With r2SCAN+rVV10, we obtain for F* on clean α-Al2O3(0001) (coverage of 0.73 nm⁻²) (remark: the gap nearly closes, so it's sensitive to the cell and method) a shortest interfacial F-Al bond, adsorbate F to substrate Al of 1.66 Å.